Calculated properties

| Crystal | Space group | Case | Method | Remark | Result |
|---|---|---|---|---|---|
| PtCuAl | F-43m | - | vdW-DF3-opt1 | doubtful: it includes the strain energy of another functional's geometry | ΔH<sub>f</sub> -0.42 eV/atom |
| Cr<sub>4</sub>GaNiS<sub>8</sub> | F-43m, #216 | neutral Ni antisite on the Cr site, 28-atom host supercell | HSE06 | doubtful | cell spin magnetic moment 20 μ_B; largest atomic spin magnetic moment 3.030 μ_B |
| Hf<sub>4</sub>PSi | P4/mcc, #124 | - | PBEsol | - | V/N 17.7 Å^3/atom |
| Co2NiAl4 | R3m | - | EAM (force field) | - | lowest zone-center optical phonon frequency (negative if imaginary) 84.04 1/cm |
| InCu3O2 | Cmce | - | PBEsol | - | V/N 15.5 Å^3/atom |
| Hf5Te4 | I4/m | - | LDA | - | density of electronic states g(E) within roughly 0.4 eV on either side of the Fermi level 0.589 states/eV per atom |
| BHf<sub>3</sub>Se<sub>3</sub> | P2<sub>1</sub>/m, #11 | neutral Se vacancy (5-fold site), 28-atom host supercell | PBEsol | - | density of electronic states g(E) within roughly 0.4 eV on either side of the Fermi level 0.329 states/eV per atom |
| Al<sub>4</sub>Ga<sub>2</sub>La(100) | Cmmm, #65 | film 8.5 angstroms in thickness | r²SCAN+SOC | - | surface energy σ 0.89 J m⁻² |